Simulation summary

HSE06 gives Rb2NaLaSb2 (No. 115) a calculated minimum vertical gap between the valence and conduction bands of 1.89 eV. r2SCAN gives SrThO3 (Pnma) a calculated minimum vertical gap between the valence and conduction bands of 4.63 eV. HSE06 gives cubic perovskite RbSrF3 a calculated minimum vertical gap between the valence and conduction bands of 7.80 eV. HSE06 gives ZnPt(CN)4 (P42/mcm) a calculated minimum vertical gap between the valence and conduction bands of 5.58 eV. HSE06 predicts that LiHoO2 (No. 166) (remark: 4f levels left out) has a calculated minimum vertical gap between the valence and conduction bands of 6.66 eV. HSE06 gives KLiYF5 (No. 14) a calculated minimum vertical gap between the valence and conduction bands of 9.57 eV. r2SCAN predicts that delafossite CuFeO2 (R-3m) has a calculated minimum vertical gap between the valence and conduction bands of 0.76 eV. HSE06 predicts that Cs2PdC2 (No. 164) has a calculated minimum vertical gap between the valence and conduction bands of 2.65 eV. r2SCANh predicts that BaAg2O2 (No. 141) has a calculated minimum vertical gap between the valence and conduction bands of 2.92 eV, a mass per unit volume of 6.92 g cm⁻³ and an energy relative to the most stable decomposition products of -8 meV atom⁻¹. HSE06 gives RuAsTe (No. 14) a calculated minimum vertical gap between the valence and conduction bands of 1.85 eV. HSE06 gives Bi2O3 (No. 62) a calculated minimum vertical gap between the valence and conduction bands of 2.80 eV. In the lab, Bi2O3 (β, tetragonal, P-421c) shows a band gap of 2.58 eV. HSE06 predicts that Be3As2 (No. 122) has a calculated minimum vertical gap between the valence and conduction bands of 1.12 eV. PBE gives Cs3AcCl6 (No. 148) a calculated minimum vertical gap between the valence and conduction bands of 5.14 eV. r2SCAN+U gives NaAlV3O8 (No. 8) a calculated minimum vertical gap between the valence and conduction bands of 1.05 eV. PBE predicts that NaOH (Fddd) has a calculated minimum vertical gap between the valence and conduction bands of 2.86 eV. HSE06 predicts that Ba2CuO2Br (No. 166) has a calculated minimum vertical gap between the valence and conduction bands of 3.83 eV.